Calculated properties

compound	space group	case	functional	result
La2TiAl3O9	Cmmm, orthorhombic	-	AM05	magnetic moment 0.07 μB/atom
SnSi2	I-4m2	-0.75% biaxial strain in the (001) plane	PET-OMAD-S (machine-learned potential)	volume 24.2 Å³/atom
In4AsSb3	P-4m2, tetragonal	P = 1 GPa	PET-OMAD-S (machine-learned potential)	lowest optical phonon at the zone centre (negative if imaginary) 37.96 cm⁻¹
WMo3Te8	Imm2, orthorhombic	(010)-plane biaxial strain: +1%	rev-vdW-DF2	mean in-plane stress, positive in tension 1.453 GPa